DFT results

## reaction Rh(EtCp)(chd)* → Rh(EtCp)* + chd* on Rh(100), chd: 1,3-cyclohexadiene
RPBE//rev-vdW-DF2 results
remark: the path may rise further; only an estimate, as no saddle converged
energy of the transition state relative to the gas-phase reactant: 0.49 eV

## reaction Al(CH3CH(CH2)CH3)2(iPr-amd)* → Al(CH3CH(CH2)CH3)(iPr-amd)* + CH3CH(CH2)CH3* on Al/Cu-terminated η2-CuAl(001) (axes b < c < a), iPr-amd: N,N'-diisopropylacetamidinate
RPBE//rev-vdW-DF2 results
energy of the transition state relative to the gas-phase reactant: 1.48 eV

## MoO2Cl2* dissociation to MoOCl2* + O* on the (112) face of Si-terminated tetragonal MoSi2 carrying 4.0 N(CH3)2 per nm², surface cell area 1.24 nm²
rev-vdW-DF2 results
remark: this method missed its lab check on clean surfaces' barriers; the surface itself rearranges; any barrier to entering the layer is left out
energy of the transition state relative to the gas-phase reactant: -2.38 eV

## the reaction H2O2* → OOH* + H* on Ir(111) precovered with 2.9 CH2CHCH2 per nm², 1.03 nm² cell
rev-vdW-DF2 results
remark: this method missed its lab check on clean surfaces' barriers; any barrier to entering the layer is left out
energy of the transition state relative to the gas-phase reactant: -0.15 eV